1T-NbSe2 in P-3m1 / rVV10 (remark: without LO-TO splitting) / highest optical phonon frequency at Γ 289 1/cm
LaTiTaO₆ in P3̄1c, biaxial ε∥ = -0.5%, (0001) plane / PET-OMAD-S (machine-learned potential) / atomic volume 13.5 Å³/atom
TiSnS₄ in P3m1, biaxial ε∥ = -3%, (0001) plane / r²SCAN+D3(BJ) / unit-cell parameter a 3.438 Å / lattice constant c 11.94 Å / D_calc 4.005 g/cm³ / mean distance to the closest neighbouring atom 2.467 Å / shortest S–neighbor distance in the first coordination shell 2.422 Å / maximum distance from S to its first-shell neighbors 2.511 Å
ordered In₀.₂₅Al₀.₇₅P in Pmm2, keeping the InAl₃As₄ lattice / SevenNet-l3i5 (machine-learned potential) / lowest ω_opt(Γ) (< 0 if imaginary) 95.49 1/cm
In₂BNP₂ in Cm, -2.25% uniaxial deformation along [001] / r2SCAN meta-GGA / maximum distance from In to its first-shell neighbors 2.211 Å / average lateral strain 0.794 %
Ta₃WN₄ in P6̄m2 / DFT (PBEsol) (remark: without LO-TO splitting) / highest optical phonon frequency at Γ 614 1/cm
ordered Ga₀.₅Al₀.₅Se₀.₅S₀.₅ in P3m1 / MS0 (remark: doubtful: it includes the strain energy of another functional's geometry) / formation energy -0.81 eV per atom
ordered YSc₀.₅In₀.₅N₂ in Pmm2, -3.6% uniaxial deformation along [001] / DFT-LDA / calculated band gap 0.58 eV
LiTlZrF₆ in P312 / r²SCAN+rVV10 / CBM effective mass 1.22 m0
ordered CdS₀.₇₅Se₀.₁₂₅Te₀.₁₂₅ in R3m, -1% uniaxial deformation along [0001] / r²SCAN50 / atomic volume 26.3 Å³/atom
W2AlSb3 in P-4m2 / HSE06 hybrid DFT / calculated band gap 0.00 eV
Cs3AuI2 in I4/mmm / r²SCAN-L / hole effective mass (harmonic mean over directions) 1.458 m0
scandium mononitride in P6̄m2 / r²SCAN+rVV10 / calculated band gap 0.15 eV [experiment: ScN (Fm-3m): band gap 0.9 eV]
Ti2Se3 in R-3c / DFT-LDA (remark: without LO-TO splitting) / highest optical phonon frequency at Γ 316 1/cm
Zr₂Te in P3̄m1 / HSE12s / calculated band gap 0.00 eV
ordered NaSe₀.₂₅S₀.₇₅ in P3m1 / PET-OMat-S (machine-learned potential) / Hill-averaged shear modulus GH 13.00 GPa / E_Hill 33.07 GPa / max. Γ phonon freq. (computed cell) 427.8 1/cm / enthalpy of mixing ΔH_mix from the P63/mmc end members NaSe and NaS 7.311 meV atom⁻¹ / isotropic Poisson ratio (VRH) 0.272 / polycrystalline longitudinal elastic wave velocity vl 4.192 km/s